Within r2SCAN-D4//ωB97X-D3(BJ), the product complex of the gas-phase abstraction MoH2(EtCp)2 + OH → MoH(EtCp)2 + H2O (doublet) (remark: not checked against measurements) is found to have a H_rel (298 K, separated reactants as zero) of -226.1 kJ mol⁻¹. Within ωB97X-D3(BJ), the gas-phase protolysis TaH3Cp2 + N2H4 → TaH3(NH2NH)Cp + CpH is found to have a length of the reacting Ta–C bond in the first reactant of 2.38 Å, a BO_Mayer(Ta–C) of the reacting bond in reactant 1 of 2.00, a Hirshfeld charge of Ta in the first reactant of 0.25 e, a bond distance d(H–N) (reactant 2, reacting bond) of 1.02 Å and a second-reactant Mayer bond order for the H–N bond that undergoes reaction of 0.99.